{"formula": "one Cl atom on free-standing monolayer 1H-WS2 with two S vacancies, one in each face and as close as they can be", "xc": "transition-state theory on rev-vdW-DF2 on r2SCAN+rVV10 geometries", "remark": "not checked against measurements; bonds of the sheet break open; the atom probably desorbs more easily than it passes; rough, by a factor of ten or more; no tunnelling", "decimal logarithm of the 25 °C crossing rate in s⁻¹ over the through-sheet barrier from the as-landed state": -54.0, "decimal logarithm of the 400 °C crossing rate in s⁻¹ over the through-sheet barrier from the as-landed state": -16.9}